Computed values

When Li4OBr2 (space group I4/mmm, no. 139) (+1% (110) biaxial strain) is calculated with r2SCAN-L, the m_e* is 0.46 m₀.
We ran r2SCAN meta-GGA on orthorhombic BeSiN2 (-1.5% (001) biaxial strain) and found that its m_e* is 0.47 m₀.
When Li2SnF6 (space group P321, no. 150) is calculated with r2SCAN meta-GGA, the m_e* is 0.78 m₀.
When CO2 (space group Pa-3) is calculated with r2SCAN+D4, the m_e* is 0.70 m₀.
We ran r2SCAN meta-GGA on Ge4SeTe3 (space group Pm) (remark: doubtful: the cells may differ in a second way, such as a distortion that only some of them made, so their differences needn't come from the stated change) and found that its m_e* is 0.15 m₀.
When SrCaCu2F8 (space group I422) is calculated with r2SCAN meta-GGA, the m_e* is 3.10 m₀.
We ran DFT (PBEsol) on Tl2HgSnS4 (space group C2, no. 5) (cell parameters taken from Cs2HgSnS4) (remark: doubtful) and found that its m_e* is 0.52 m₀.
We ran DFT (PBEsol) on AgHF2 (space group P63/mmc, no. 194) (+0.8% (0001) biaxial strain) and found that its m_e* is 0.55 m₀.
We ran DFT (PBEsol) on Li2BeSiTe4 (space group P1, no. 1) and found that its m_e* is 0.49 m₀.
When ZrMo2O8 (space group C2/m, no. 12) (uniaxially strained by +1.6% along [001]) is calculated with TASK, the m_e* is 1.05 m₀.
When PSF3 (space group Pmn21, no. 31) (P = 2 GPa) is calculated with rev-vdW-DF2, the m_e* is 0.63 m₀.
When K2MnBr4 (space group I4/mmm, no. 139) is calculated with DFT-LDA (remark: not the ground state), the m_e* is 1.17 m₀.
When RbZn2Br5 (space group C2, no. 5) (cell parameters taken from RbZn2I5) is calculated with r2SCAN meta-GGA, the m_e* is 0.46 m₀.
We ran DFT (PBEsol) on alpha-WO3 (space group P4/nmm, no. 129) (shear strain of +2.25% between the [100] and [001] directions) (remark: doubtful) and found that its m_e* is 0.24 m₀. As measured, unstrained WO3 (P21/c) has an electron mass of 0.9 m_e (298 K, approximate value).
When C8H9NTe (space group P-1) is calculated with vdW-DF3-opt1, the m_e* is 1.15 m₀.
When Sr2Sc2O5 (space group P4/mmm, no. 123) (uniaxial ε_[100] = -3%, ε_⊥ = 0) is calculated with SCAN+rVV10, the m_e* is 0.74 m₀.
We ran r2SCAN+D4 on C4H5N3O5 (space group P-1, no. 2) (-2.4% (001) biaxial strain) and found that its m_e* is 4.80 m₀.
When Cs6RbKAg4P4 (space group Cm, no. 8) is calculated with DFT (PBEsol) (remark: doubtful), the m_e* is 0.42 m₀.
We ran DFT (PBEsol) on Cs2AlInC4O12 (space group P-1) (remark: doubtful) and found that its m_e* is 1.41 m₀.
We ran DFT (PBEsol) on K2Cd2STeSe (space group Cm, no. 8) and found that its m_e* is 0.19 m₀.
We ran DFT (PBEsol) on Ca2Sc2O5 (space group C2/m) and found that its m_e* is 0.85 m₀.
When SnHg3S4 (space group P-43m) is calculated with r2SCAN meta-GGA, the m_e* is 0.30 m₀.
When Zn3Mg3Se2Te4 (space group Cm, no. 8) (cell parameters taken from Cd3Mg3Se2Te4) is calculated with DFT (PBEsol), the m_e* is 0.11 m₀.
When La3TaS7 (space group Cmcm, no. 63) is calculated with DFT (PBEsol), the m_e* is 0.38 m₀.
When YAlCl6 (space group C2) (+2% biaxial strain in the (001) plane) is calculated with HSE06+D3 (remark: doubtful: two programs disagree under rev-vdW-DF2), the m_e* is 1.19 m₀.
We ran rVV10 on XeC2O4F2 (space group C2/m, no. 12) (P = 6 GPa) and found that its m_e* is 1.70 m₀.
We ran r2SCAN meta-GGA on CaSF (space group C2/m, no. 12) and found that its m_e* is 0.83 m₀.
When InSiGe2C3N (space group Pm, no. 6) is calculated with DFT (PBEsol), the m_e* is 0.36 m₀.
When YGaO3 (space group Pm-3m, no. 221) (cell parameters taken from LaGaO3) is calculated with rSCAN, the m_e* is 0.54 m₀.
When CsNaVF2Br4 (space group I-4m2, no. 119) is calculated with HSE06 hybrid DFT (remark: doubtful), the m_e* is 8.06 m₀.
We ran r2SCAN meta-GGA on Sr2BO3Br (space group P321, no. 150) and found that its m_e* is 0.52 m₀.
We ran r2SCAN+rVV10 on C4H4Cl2HgN2O (space group P21/c, no. 14) (P = 4.5 GPa) and found that its m_e* is 1.53 m₀.